DFT results

* Pt3RuNi4 (space group Pmm2): MGGAC density of states within about 0.2 eV of the Fermi energy 0.852 states/eV per atom, electron spin polarization in an energy window around E_F -19.36 %, largest single-site spin moment (m_max) 0.907 Bohr magnetons